Simulation summary

We ran DFT-r2SCAN on Ti3Ni (Pm-3n, #223) and found that its average Bader charge of Ti is 0.69 e and its average Bader charge of Ni is -2.06 e.